Simulation summary

When Zr2MoIn (P4/mmm, #123) is calculated with isotropic Eliashberg theory in r2SCAN, the superconducting temperature by isotropic Eliashberg theory in r2SCAN is 1.3 K.